DFT results

When Ca3Mg2Al4Si4P2 (C2/m) is calculated with DFT (r2SCAN), the K0 is 64 GPa.
We ran Boltzmann equation in PET-MAD, on a structure that the potential relaxed and DFT didn't on SnS2 (P-3m1, #164) (temperature: 300) and found that its direction-averaged lattice thermal conductivity at 300 K from the phonon BTE with a machine-learning interatomic potential is 10.06 W/(m K), its highest principal lattice thermal conductivity at 300 K from the Peierls–Boltzmann equation with a machine-learned force field is 14.88 W/(m K), its lattice contribution to the thermal conductivity at 300 K, minimized over direction (Boltzmann equation, ML interatomic potential) is 0.41 W/(m K), its κL,max/κL,min at 300 K (MLIP, BTE) is 36.31, its directionally averaged lattice thermal conductivity κL of the isotopically pure crystal at 300 K from the phonon BTE with an ML potential is 10.22 W/(m K) and its mean frequency-normalised phonon linewidth at 300 K from MLIP-based Boltzmann transport is 2.20 %.
When Y2Ti2O7 (P21, #4) is calculated with r²SCAN with the gap of HSE06, with independent particles, the Im(ñ) of the film at 193 nm is 1.24 and the index of refraction of the film at 193 nm is 2.39.
When RaAl12O19 (P63mc) is calculated with DFT (r2SCAN), the calculated density is 4.68 g cm⁻³, the formation energy ΔEcp relative to the most competing phases is 28 meV per atom and the cohesive energy per atom is 6.36 eV/atom.
We ran DFT (r2SCAN) on a Th3P4-type Ti3N4(110) slab (I-43d, #220) and found that its surface energy γ is 1.82 J m⁻².
When CsInSb4 (I-4m2) is calculated with DFT (r2SCAN), the heat of formation is -0.25 eV/atom.
When antiperovskite Li3SeF is calculated with hybrid DFT (HSE06), the net magnetization is 0.00 μB per atom.
When an arsenopyrite-type FeAsSe(001) slab (ISPIN = 1) is calculated with DFT (r2SCAN), the surface energy γ is 1.01 J m⁻².
When TlAgBi2Se4 (R-3m, #166) (temperature: 600, bands: hse06, carriers: electrons, doping: 19) is calculated with r²SCAN's bands fitted to HSE06's (with spin-orbit coupling), the HSE06+SOC band gap of the bands used is 0.34 eV.
When Rb2MgH4 (I4/mmm, #139) (wavelength: 248, thickness: 2000, diameter: 50, bias: 3, gap: HSE06, bands: semilocal) is calculated with HSE06, with r²SCAN's spin-orbit correction, the calculated absorber energy bandgap (Eg) in the photodiode is 4.28 eV.
We ran hybrid DFT (HSE06) on NaBa2InTe3 (R3m) and found that its calculated band gap Eg is 1.86 eV.
When Ti2TaN3 (Immm, #71) is calculated with DFT (r2SCAN), the volume is 9.9 A^3/atom.
We ran Boltzmann equation in PET-MAD, on a structure that the potential relaxed and DFT didn't on SrGe8 (P-3m1) (temperature: 300) (remark: without scattering by electrons; metallic, and in good metals electrons carry most of the heat; the lattice part leaves out scattering by electrons, so may be too high) and found that its MLIP-BTE κl ∥ b at 300 K is 12.25 W/(m K) and its lattice thermal conductivity along the c axis at 300 K (BTE, MLIP) is 7.38 W/(m K).
When WB6O12 (R-3, #148) is calculated with DFT (r2SCAN), the shear modulus μ is 27 GPa and the elastic modulus is 67 GPa.
We ran DFT (r2SCAN) on LiBe2BO4 (I-4, #82) and found that its heat of formation is -2.68 eV/atom.
We ran r²SCAN+U on CuMnO3 (P-1, #2) and found that its net magnetization is 0.40 μB per atom.
When CaZrTa2O2N4 (P1, #1) is calculated with DFT (r2SCAN), the K0 is 196 GPa.
When Li4Ag2PoTe2 (P-3m1) is calculated with r²SCAN+D4, the K0 is 35 GPa.
When La2Ga2As (R-3m, #166) (spin-orbit: if heavy) is calculated with phonons alone in r²SCAN, at 300 K, the r2SCAN electron-phonon resistivity at 300 K, SOC-corrected where applicable is 63.33 uOhm cm and the electron λ_mfp (300 K, r2SCAN, any SOC correction applied) is 5.1 nm.
In the lab, TaSi2 (P6222) shows a work function of 4.71 eV (298 K). We ran r²SCAN+rVV10 on a C40 TaSi2(10-12) slab (P6222, #180) and found that its work function is 4.92 eV.
We ran DFT (r2SCAN) on TiMo4N3 (Cmcm, #63) and found that its calculated density is 8.61 g cm⁻³, its cohesive energy per atom is 5.91 eV/atom and its total density of states (TDOS) at EF is 0.48 per eV per atom.
We ran DFT (r2SCAN) on Cu2GaAlO4 (P-3m1, #164) and found that its calculated density is 5.74 g cm⁻³, its formation energy ΔEcp relative to the most competing phases is 11 meV per atom and its cohesive energy per atom is 5.07 eV/atom.
We ran DFT (r2SCAN) on K7NaSn2Ge6 (Pa-3) and found that its shear modulus μ is 7 GPa and its elastic modulus is 19 GPa.
We ran hybrid DFT (HSE06) on CrNb2O6 (P42/mnm) and found that its calculated band gap Eg is 0.93 eV.
We ran DFT (r2SCAN) on the (010) surface of LaLuWB6 (Pbam) and found that its surface energy γ is 1.90 J m⁻².
When NaCuMn4Te6 (Cm, #8) is calculated with DFT (r2SCAN), the heat of formation is -0.47 eV/atom.
We ran hybrid DFT (HSE06) on LaZnON (R3m, #160) and found that its calculated band gap Eg is 3.11 eV.
We ran r²SCAN+DMFT at 600 K with no U on the anions and a fixed double counting, paramagnetic, from the conductivity under 0.5 eV on LiCu2Mn6Te9 (Pmmn, #59) and found that its plasma energy ħω_p from σ1(ω) below 0.5 eV in dynamical mean-field theory is 1.87 eV.
In experiments on NaSb (P21/c), the density is 4.03 g/cm³ (X-ray). We ran DFT (r2SCAN) on NaSb (Pnma, #62) and found that its calculated density is 4.12 g cm⁻³, its formation energy ΔEcp relative to the most competing phases is 50 meV per atom, its cohesive energy per atom is 2.22 eV/atom and its total density of states (TDOS) at EF is 0.27 per eV per atom.
When Bi2OS2 (P4/nmm, #129) is calculated with r²SCAN+rVV10, the κL along the highest-κ direction at 300 K (r2SCAN, BTE) is 3.89 W/(m K).
We ran Boltzmann equation in PET-MAD, on a structure that the potential relaxed and DFT didn't, with Hg's mass set to 111 on HgZnSnTe4 (P-421m, #113) (temperature: 300, mass of: Hg, mass: 111.0) and found that its proportion of lattice thermal conductivity due to intermode tunnelling at 300 K (Boltzmann transport, ML interatomic potential, modified mass for one element) is 3.65 %, its Γ_4ph/Γ_total of heat-carrying modes (300 K, MLIP-based BTE, modified mass for one element) is 15.4 %, its κ-weighted median phonon MFP at 300 K with mass substitution on one element (Boltzmann transport, ML force field) is 65.1 nm, its a-axis lattice thermal conductivity at 300 K (BTE, machine-learned potential, atomic mass of one element modified) is 1.56 W/(m K), its κph,b (300 K, BTE with an ML potential, modified mass for one atomic species) is 1.56 W/(m K) and its lattice thermal conductivity along the c axis at 300 K (BTE, machine-learning potential) with the atomic mass of one element changed is 1.72 W/(m K).
We ran r²SCAN+rVV10 on Ag2HgSnTe3S (Cm) and found that its heat of formation is -0.17 eV/atom.